First-principles data

[PBE] KHgCl3 (Pm-3m): volume = 30.4 Å³/atom
[PET-OMat-S (machine-learned potential)] C14 Laves phase Fe2Nb: volume = 13.1 Å³/atom